First-principles data

formula; space group; case; theory; ΔEf [eV]
AuCuIn2Sn4; P3m1; In_Sn⁰ center (next to 3 Cu), 32-atom simulation cell, with respect to the elemental phases; r²SCAN; -0.2
La2Pd2PAsO2; P4mm; V_La⁰ center (site 1 of 2), 32-atom simulation cell, with respect to the elemental phases; GGA-PBEsol; 6.9